[r²SCAN] Hf3Zn3C [Fd-3m]: mean Bader basin volume V_Bader of Hf = 14.7 Å³, mean Bader basin volume V_Bader of Zn = 17.0 Å³, mean Bader basin volume V_Bader of C = 14.1 Å³
[r2SCAN+rVV10] C16H10Br12 [P-1]: density of states effective mass for electrons = 4.1 m₀, effective density of states for electrons at T = 300 K = 2.1e+20 cm⁻³, CB1–CB2 separation = 0.03 eV, hole eff. mass = 4.4 m₀, hole DOS effective mass = 4.1 m₀, effective density of states in the valence band at 300 K = 2.1e+20 cm⁻³